First-principles data

| compound | space group | case | functional | remark | result |
|---|---|---|---|---|---|
| (111) C15 HfNi$_{2}$ surface | Fd$\bar{3}$m, cubic | terminated by half a layer of Hf, with Ni beneath and, on the other side, terminated by half a layer of Hf, with 3 Ni beneath | r2SCAN meta-GGA | - | avg. surface energy γ$_{s}$ 2.39 J/m²; half the trace of the mean surface stress tensor (tensile positive) 3.0 N/m |
| (01$\bar{1}$2) rhombohedral V$_{2}$O$_{3}$ surface | - | O-terminated, with V beneath | r2SCAN meta-GGA | - | atom-projected moment m of the V atoms closest to the surface 1.34 μB |
| Cs$_{3}$Tb$_{2}$DyS$_{6}$ | C2/m, monoclinic | V$_{\mathrm{Tb}}$, defect formation energy minimized over growth conditions | r2SCAN+rVV10 with HSE06 band edges | further charges may be stable | defect formation enthalpy with the Fermi energy at midgap 3.16 eV |
| AgHg$_{2}$AlS$_{4}$ | I$\bar{4}$2m, tetragonal | neutral V$_{\mathrm{S}}$, S-rich limit | r2SCAN meta-GGA | - | formation energy of the unrelaxed defect 3.47 eV; Δμ$_{tot}$ 0.0 μB |
| chalcopyrite MgGeAs$_{2}$ | - | V$_{\mathrm{Mg}}$ | HSE06 hybrid DFT | - | photoluminescence linewidth at 300 K for recombination of a conduction-band electron with the defect in charge state -1 0.27 eV |
| Rb2SiF6 | Fm-3m | (111) surface, ending in Rb over 3 F, from the bulk band edges | r2SCAN meta-GGA | - | ionization potential (IP) 8.11 eV |
| Ti$_{3}$Zn$_{3}$N | Fd$\bar{3}$m, cubic | neutral V$_{\mathrm{N}}$, N-rich limit | r2SCAN meta-GGA | - | formation energy of the unrelaxed defect 4.97 eV; Δμ$_{tot}$ 0.0 μB |
| C$_{3}$H$_{5}$LiO$_{4}$ | P2$_{1}$/c, monoclinic | - | r2SCAN+rVV10 | - | exfoliation energy 27.2 meV/Å^2; exfoliation energy 52 meV per atom; exfoliation energy of the unrelaxed monolayer 66.0 meV/Å^2; IE (monolayer) 6.51 eV |
| Cs$_{3}$Y(PO$_{4}$)$_{2}$ | P2$_{1}$, monoclinic | Mg$_{\mathrm{Y}}$, Wyckoff site 2a, x = 0.34, y = 0.79, z = 0.34 | r2SCAN with HSE06 band edges | further charges may be stable | acceptor ionization energy (−/0) 1.86 eV; (−/0) CTL below the CBM 4.39 eV |
| (20$\bar{1}$) FeMo$_{2}$S$_{4}$ surface | C2/c, monoclinic | terminated by half a layer of S, with half a layer of S, Fe, Fe, Mo, Mo, 2 S, half a layer of S, 2 S, 2 S, Mo, Mo, Fe, Fe, Mo, Mo, 2 S, 2 S and 2 S beneath, from the bulk band edges | r2SCAN meta-GGA | - | ionization potential (IP) 4.80 eV |
| Cr$_{5}$Ge$_{3}$ | I4/mcm, tetragonal | neutral V$_{\mathrm{Ge}}$, 4a position, fractional coordinates 0, 0, 0.25, germanium-rich environment | r2SCAN meta-GGA | - | ΔE$_{f}$ -0.29 eV |
| Na$_{2}$UO$_{2}$(BO$_{3}$) | Cmcm, orthorhombic | (100) face, NaO-terminated, with UO$_{3}$B beneath | r2SCAN+U | - | surface energy per unit area 0.65 J/m² |